crystal  space group  case  functional  remark  result
β-ZrF4(100) with one added ZrF4 unit  -  ligand transfer F* + SiCl3(CH3) → Cl* + SiFCl2(CH3), which hands Cl to the added Zr atom (originally bonded to 6 F), 1.54 nm² cell  r²SCAN+rVV10  -  Bader charge of the reacting Zr atom at the transition state 2.83 e; Bader charge of the reacting F atom at the transition state -0.82 e; Bader charge of the reacting Si atom at the transition state 2.98 e; Bader charge of the reacting Cl atom at the transition state -0.65 e
reaction Rh(EtCp)(CO)2* → Rh(EtCp)(CO)* + CO* on Rh(111) precovered with 1.3 (EtCp) per nm²  -  surface cell area 1.57 nm²  rev-vdW-DF2  this method missed its lab check on clean surfaces' barriers  activation barrier from the adsorbed reactant 0.07 eV; energy of the transition state relative to the gas-phase reactant -3.37 eV
amorphous InGaZnO4  -  reaction In-O + H2 → In-H + H-O of one molecule with one In-O bond, at one 2.09 Å bond picked for a low transition state, with the attacked In bonded to 5 O, and the leaving O to 1 Zn and 2 In at angles of 93° and 132° to the bond  rev-vdW-DF2 on r²SCAN+rVV10 geometries  barely checked against measurements; a learned potential made the glass; other bonds change too; probably about 0.2 eV too low, to judge by coupled cluster on molecules; the search is unsure in glasses with a metal; reducing the cations instead may be far more favourable; includes a lasting rearrangement of the glass  transition-state energy (relative to the free gas and the empty glass) 0.67 eV
beta-gallium sesquioxide  -  germanium at the gallium position next to zinc at the gallium position (Ge(Ga)–Zn(Ga)), charge +1, spin 1/2, on the Ga site with 4 O at a mean 1.84 Å and the Ga site with 4 O at a mean 1.84 Å, about C1 symmetry, nucleus: Zn with 4 O at 1.87 to 2.01 Å, part of the defect, 2.01 Å from the atom with the most spin  r²SCAN on HSE06 geometries  -  quadrupole coupling eQVzz/h of ⁶⁷Zn -23.9 MHz; net spin on the atom (in its Voronoi cell) 0.012 electrons
monoclinic ZrO2  P21/c  F on O's site next to Si on Zr's site, charge 0, spin 1/2, on the O site with 4 Zr at a mean 2.21 Å, about C1 symmetry, nucleus: Si with 3 O at 1.66 to 1.68 Å, part of the defect and with the most spin  DFT-HSE06  this charge is never the stable one  net spin on the atom (in its Voronoi cell) 0.611 electrons; net s spin on the atom (in its PAW sphere) 0.170 electrons; net p spin on the atom (in its PAW sphere) 0.177 electrons; net d spin on the atom (in its PAW sphere) 0.009 electrons
3C-SiC  F-43m  Mg on C's site, neutral, Mg relaxed off the site, like an interstitial beside a vacancy  HSE06 (partly with r²SCAN force constants) + T-matrix and Boltzmann transport  the same calculation in r2SCAN missed its lab check; may not be converged in the phonon mesh; rough, as it's largely extrapolated to long waves; from a small supercell, whose images affect the defect strongly  lattice thermal conductivity at 300 K (1e21 defects/cm³) 72.5 W/(m K)
SiO2 on (001)-oriented Si0.75Ge0.25 strained to match the silicon lattice  -  Si dangling bond (backed by three Si) (charge 0; spin moment 1 μB; 0.8 Å into the Si0.75Ge0.25 from the interface; nearest its centre are Si at 0.0 Å, Si at 2.3 Å and Si at 2.3 Å) in a stack  PBEsol on HSE06 geometries  atoms' shifts narrowly missed their lab check; one small model of the interface; the alloy is an ordered stand-in  initial-state O 1s binding-energy shift caused by the defect (one atom 3.7 Å from the defect's centre) 0.02 eV; initial-state Si 2p binding-energy shift caused by the defect (mean over 2 atoms 3.8 Å from the defect's centre) 0.01 eV; initial-state Si 2p binding-energy shift caused by the defect (mean over 3 atoms 4.0 Å from the defect's centre) -0.01 eV; initial-state Si 2p binding-energy shift caused by the defect (mean over 2 atoms 4.1 Å from the defect's centre) 0.00 eV; initial-state O 1s binding-energy shift caused by the defect (one atom 4.1 Å from the defect's centre) -0.02 eV
amorphous indium gallium oxide with an atomic In:Ga ratio of 3:1  -  O atom (bonded to 3 In; 2.93 Å from the defect) at an O vacancy (charge +2; the missing O was bonded to 3 In; nearest metals In at 2.4 Å, In at 2.6 Å, In at 2.8 Å, In at 2.8 Å and Ga at 2.9 Å)  HSE06 on r²SCAN geometries  such values missed their lab check; a learned potential made the glass  quadrupole coupling C_Q of ¹⁷O 5.46 MHz
hydrogen-terminated silicon (100) in the 2×1 reconstruction (one H at each end of every dimer)  -  one impact of a neutral 50 eV Ar atom, incident 55° off normal, on a line 1.74 Å from H 1.4 Å above the top and 0.54 Å from H 1.4 Å above the top, slab at 0 K, depth measured down from the highest host atom, negative above it  r²SCAN molecular dynamics  one trajectory, not a mean  kinetic energy of the projectile (at 0.8 fs) 50.00 eV; kinetic energy of the projectile (at 5 fs) 49.94 eV; kinetic energy of the projectile (at 9.2 fs) 49.67 eV; kinetic energy of the projectile (at 13.4 fs) 49.22 eV; kinetic energy of the projectile (at 17.6 fs) 48.96 eV; kinetic energy of the projectile (at 21.9 fs) 48.88 eV
α-quartz SiO2(10-10) (vicinal silanol density 7.6 nm⁻²)  -  Al atom (bonded to 2 C and Cl, and to O of the surface) of intact adsorbed AlMe2Cl, adsorbed at an areal density of 0.76/nm²  HSE06 ΔSCF on r²SCAN+rVV10 geometries  its lab check passed, but had no case like this; its calibration, in a metal, may not carry over  core-level Al 2p3/2 binding energy (from the vacuum level of the adsorbate-free surface, calibrated to one measured line) 79.00 eV
single Zn atom adsorbed on Pd(111)  -  -  transition-state theory on PBEsol  the same calculation in r2SCAN+rVV10 missed its lab check on barriers; only a scale, as the barrier is under 3 kT  rate per path of hopping in the easiest direction (250 °C) 1.3e+11 s⁻¹; rate per path of hopping in the easiest direction (400 °C) 2.4e+11 s⁻¹
As vacancy–O complex in the interface region of Al2O3 on the As-terminated (001) surface of GaAs  -  distance from interface 1 0.7 Å, within GaAs, upper (001) face ending in As and adjoining Al2O3  TASK  one site in one model; shallow levels aren't counted  stable charge with the Fermi level at the VBM of GaAs 1 e; stable charge with the Fermi level at the CBM of GaAs -1 e
amorphous indium zinc oxide with an atomic In:Zn ratio of 1:5  -  O atom (bonded to 4 Zn; 2.99 Å from the defect) at interstitial H (charge -1; as H on metal; nearest metals Zn at 1.7 Å, In at 1.9 Å, Zn at 2.7 Å, Zn at 2.8 Å and Zn at 3.0 Å)  LAK on r²SCAN geometries  such values missed their lab check; a learned potential made the glass; usually not the lowest form at this charge; includes a lasting rearrangement of the glass  quadrupole coupling C_Q of ¹⁷O 2.49 MHz
distorted cubic TaN(100) without adsorbates  -  surface Ta atom (bonded to 3 N, and to O of the adsorbate; 0.1 Å above the adsorbate-free surface's top heavy atom) beside adsorbed atomic O, adsorbed at an areal density of 0.65/nm²  PBEsol ΔSCF on r²SCAN+rVV10 geometries  its lab check passed, but had no case like this; the thin slab distorts; the surface is metastable, as it has a lower form; a lower magnetic state wasn't used; the slab is probably too thin, so it may be 0.4 eV off; a bond of the surface opens  core-level Ta 4f7/2 binding-energy shift (relative to the substrate's own line) 0.11 eV
Ge4SeS3  #2  tantalum at the germanium position (Ta(Ge)), ordered alloy, Wyckoff position 2i, coordinated by 3 S at an average distance of 2.44 Å  DD-RSH-CAM  -  distance from the Ta atom to its nearest neighbour, S (charge +3) 2.26 Å; displacement of the Ta atom from the lattice site (charge +3) 0.78 Å; distance from the Ta atom to its nearest neighbour, S (charge +2) 2.35 Å; displacement of the Ta atom from the lattice site (charge +2) 0.61 Å; distance from the Ta atom to its nearest neighbour, S (charge +1) 2.39 Å; displacement of the Ta atom from the lattice site (charge +1) 0.75 Å
an O vacancy with added F near the interface of SiO2 on the polar faces of 4H-SiC  -  2.6 Å into the amorphous SiO2 from interface 1, the Si face, (0001), of 4H-SiC against SiO2  DFT-HSE06  one site in one model; the passivant doesn't stay bonded at the defect; not checked against measurements  binding energy (positive if bound) relative to interstitial F 3.2 Å into the amorphous SiO2 (Fermi level at the CBM of 4H-SiC) 1.84 eV
gas-phase dissociation CoCp(CO)(CNMe) → CoCp(CNMe) + CO  -  CNMe: methyl isocyanide  B2GP-PLYP-D3(BJ)//ωB97X-D3(BJ)  not checked against measurements  bond dissociation energy at 0 K 2.36 eV
bare (0001)-oriented ruthenium surface  -  ordered monolayer of the phosphonic acid C10H6F17O3P (R-PO(OH)2 → RPO3H* + ½ H2, R = 1H,1H,2H,2H-perfluorodecyl), 3.17 molecules/nm², 2 per cell  BEEF-vdW on rev-vdW-DF2 geometries  this kind of calculation missed its lab check; such changes were mostly too negative  change in work function on coating -0.32 eV
P on W's site in amorphous Ru46W28N26  -  mean over sites  DFT-r2SCAN  not checked against measurements; a learned potential made the glass; only 2 sites gave a value  substitution energy (against bulk P and bulk W) 1.08 eV
monolayer WSe2  -  one impact of a neutral 15 eV Ar atom, incident along the normal, aimed at a point 0.1 Å from the highest W atom, on a line that passes 1.84 Å from Se at the top and 1.87 Å from Se at the top, slab at 0 K  r²SCAN molecular dynamics  not checked against measurements; one trajectory, not a mean  kinetic energy of the reflected Ar 5.21 eV; share of its energy that the reflected Ar keeps 34.7 %; exit angle of the reflected Ar (from the normal) 0 degrees; scattering angle of the reflected Ar (from its incident direction) 180 degrees
amorphous Ga-Zn oxide (Ga:Zn = 1:5)  -  Ga atom (bonded to 4 O at 1.83 to 1.89 Å), defect-free, quenched sample 3  LAK on r²SCAN geometries  such values missed their lab check; a learned potential made the glass  quadrupole coupling C_Q of ⁷¹Ga -12.6 MHz
an O vacancy near the interface of amorphous La2O3 on amorphous HfO2  -  0.5 Å into the amorphous La2O3 from interface 1, total charge 0, reaction: the O vacancy + H2 → 2 H on its cations  HISS  one path at one site in one model; the H2 is bound to the site; a doubtful saddle; no saddle lies above both ends; not checked against measurements  reverse barrier 2.48 eV
surface reaction Si3H8* → SiH3SiH2SiH2* + H* on the silicon-terminated (111) face of C54-phase TiSi2 at an initial N(CH3)2 coverage of 3.7 per nm²  -  surface cell area 1.36 nm²  optB88-vdW//rev-vdW-DF2  not checked against measurements; an adsorbed state may be short-lived; it may split as it lands; the layer rearranges into a higher form than its reference, and a lower one may exist  reaction energy (each species adsorbed separately) -0.06 eV
splitting of CHC(O)CCO* into co-products CHC(C)O* and CO* on the (100) face of iridium  -  -  RPBE//rev-vdW-DF2  not checked against measurements  reaction energy (each species adsorbed separately) -0.95 eV